With HISS, we obtain for a Ga vacancy with added H near the interface of amorphous HfO2 on amorphous InGaZnO4 (1.0 Å into the a-InGaZnO4 from interface 1) (remark: one site in one model; a metastable level in HSE06; includes a wider rearrangement of the stack; an unsure charge correction; a broken-symmetry spin state; the same calculation in HSE06 missed its lab check) a transition level above valence band of amorphous InGaZnO4 (+4/+3) of 1.93 eV.
Calculations on an O vacancy with added S near the interface of amorphous SiO2 on amorphous InGaZnO4 (3.3 Å into the amorphous InGaZnO4 from interface 1) with r²SCAN (remark: one site in one model; one charge is only metastable; the passivant doesn't stay bonded at the defect; includes a wider rearrangement of the stack; an unsure charge correction; its depth differs with its charge; the same calculation in HSE06 missed its lab check) yield a transition level above valence band of amorphous InGaZnO4 (+4/+3) of 2.84 eV.
Calculations on N replacing O near the interface of an amorphous Al2O3 layer on amorphous InGaZnO4 (2.6 Å from interface 2 in a-Al2O3, coordinated by 2 Al) with TASK (remark: one site in one model; a metastable level in HSE06; includes a wider rearrangement of the stack; not converged with the cell's size; an unsure charge correction; its depth differs with its charge; the same calculation in HSE06 missed its lab check) yield a transition level above valence band of amorphous InGaZnO4 (+4/+3) of 1.51 eV.